{"formula": "Si-O bond breaking by H2O2(aq), without O-O scission, in SiO2 modeled as a Si(OSiH3)F2-OSiH3 cluster", "case": "3 additional explicit water molecules, 1 M etchant, associative mechanism", "xc": "r2SCAN-D4/SMD//B3LYP-D4", "remark": "this method missed its lab check", "G(reactant complex) − G(separated reactants) at 25 °C [kJ mol⁻¹]": 28.6, "ΔG(separated reactants → intermediate adduct) at 25 °C [kJ mol⁻¹]": 44.4, "Gibbs free energy of TS2 (Si–O bond cleavage with H transfer) relative to the separated reactants at 25 °C [kJ mol⁻¹]": 69.0, "Gibbs free energy of the product complex relative to the separated reactants at 25 °C [kJ mol⁻¹]": 56.2}
{"formula": "tetragonal (P42/nmc) ZrO2 with La on 6.25% of the cation sites and compensating vacancies on 1.56% of the O sites, with the dopants filling adjacent cation planes in turn, normal to the polar phase's c axis", "case": "stress-free, Zr30La2O63 cell", "xc": "r2SCAN+rVV10", "Q_Bader(La), mean [e]": 2.14, "Q_Bader(Zr), mean [e]": 2.69, "Q_Bader(O), mean [e]": -1.35}
{"formula": "H-decorated O vacancy near the interface of amorphous SiO2 on amorphous InGaZnO4 (interface model 2)", "case": "within non-crystalline SiO2, 0.4 Å from interface no. 1", "xc": "DFT-HSE06", "remark": "one site in one model; this method missed its lab check", "isotropic In-115 hyperfine coupling constant of the atom with the largest spin density, charge state 0 [MHz]": 8678.3}
{"formula": "symmetric Σ9 [1-10] tilt grain boundary with (114) boundary plane in fcc Al", "xc": "RPBE", "remark": "not checked against measurements", "ideal work of separation [J/m^2]": 1.44}